First-principles data

tetragonal V5SiC2 (I4/mcm), point defect P_i by r²SCAN (remark: with one Si atom pushed out of its site) -> ΔV on adding one P atom 12.9 Å^3
trigonal La2Ga6Al (P-3m1), point defect P_i by r²SCAN -> ΔV on adding one P atom 29.0 Å^3, change in total cell magnetisation on addition of one phosphorus atom 0.00 Bohr magnetons